Task: estimate the transition-state theory on r2SCAN+rVV10 result for the reaction OH* + Si(OH)(OtBu)3 → C12H27O4Si* + H2O (Si(OH)(OtBu)3 = tris(tert-butoxy)(hydroxy)silane) on methyl-functionalized amorphous SiO₂ (model of SiOCH) with 2.8 Si-CH₃/nm² and 1.4 OH/nm² (1.45 nm² cell, gas at 10 Pa) (remark: this method missed its lab check on sticking probabilities; one patch of a glass that a learned potential made; the slab may have a lower form; with estimated vibrations).
Answer: log10 of the prefactor of the reaction from the adsorbed state in s⁻¹ at 250 °C 11.8 and base-10 logarithm of the unimolecular rate constant from the adsorbed state in s⁻¹ at 250 °C -1.6

Task: estimate the transition-state theory on r2SCAN+rVV10 result for the reaction [C2H5S]* + HfCp(NMe2)3 → NMe2* + [C2H5S]Hf(C5H5)(NMe2)2 (HfCp(NMe2)3 = (cyclopentadienyl)tris(dimethylamido)hafnium) at a full inhibitor layer of ethanethiol (bound by EtSH → C2H5S* + ½ H2; 6.1 per nm²) on bare W(110) (1.48 nm² cell, gas at 10 Pa) (remark: not checked against measurements; from a constrained structure, not a true saddle; with estimated vibrations).
Answer: log10 of the prefactor of the reaction from the adsorbed state in s⁻¹ at 250 °C 8.2 and base-10 logarithm of the unimolecular rate constant from the adsorbed state in s⁻¹ at 250 °C -50.1

Q: What does transition-state theory on r2SCAN+rVV10 give for the reaction Ru(PhEt)(Et-chd) → Ru(PhEt)* + Et-chd* (Ru(PhEt)(Et-chd) = (1-ethyl-1,4-cyclohexadiene)(ethylbenzene)ruthenium) at a full inhibitor layer of butanal (bound by butanal → C4H7O* + ½ H2; 3.8 per nm²), less one molecule per cell, on clean Ru(0001) (1.57 nm² cell, gas at 10 Pa) (remark: not checked against measurements; from a constrained structure, not a true saddle; the inhibitors move aside, over an unknown barrier; with estimated vibrations)?
A: The log10 of the prefactor of the reaction from the adsorbed state in s⁻¹ at 250 °C is 15.0 and the base-10 logarithm of the unimolecular rate constant from the adsorbed state in s⁻¹ at 250 °C is -2.3.

Task: estimate the transition-state theory on r2SCAN+rVV10 result for the reaction Mo(cht)(CO)3 → Mo(cht)(CO)2* + CO (Mo(cht)(CO)3 = tricarbonyl(cycloheptatriene)molybdenum) at a full inhibitor layer of acetic acid (bound by AcOH + NH2* → C2H3O2* + NH3; 4.3 per nm²), less one molecule per cell, on amorphous Si3N4 with 4.3 NH2 and 4.3 NH per nm² (1.16 nm² cell, gas at 10 Pa) (remark: not checked against measurements; its edge-sharing tetrahedra may be unusually reactive; one patch of a glass that a learned potential made; the slab has a lower form; with estimated vibrations).
Answer: log10 of the prefactor of the reaction from the adsorbed state in s⁻¹ at 250 °C 12.6 and base-10 logarithm of the unimolecular rate constant from the adsorbed state in s⁻¹ at 250 °C -3.4